First-principles data

TlHoS2 (R-3m) was studied in r2SCAN+rVV10 (remark: 4f moments left out), where its net magnetic moment equals 0.00 μB/atom.